First-principles data

α-cristobalite SiO2(101) surface with 4.9 single silanol groups per nm², band of the O-H stretch of hydrogen-bonded OH bonded to Si (the 2nd highest in wavenumber of 3 such; one mode per cell) at the reacting site after the step O-H* + Si(nPr)(OMe)3 → O-Si(nPr)(OMe)2* + MeOH, simulation cell of 1.6 nm² by GGA-PBEsol (remark: not checked against measurements; the product may have lower forms; rough, from few k-points) -> infrared intensity (per cell, summed over both in-plane directions) 1200 km/mol
clean Si(001)-2×1, band of the antisymmetric Si-Cl stretch of Cl bonded to Si (2 modes per cell) at the reacting site after the step SiHCl3(g) → SiCl3* + H* (at the two atoms of one dimer (bare Si and bare Si)), 2.4 nm² cell by rev-vdW-DF2 (remark: not checked against measurements; the product may have lower forms) -> infrared intensity (per cell, field normal to the surface) 47 km/mol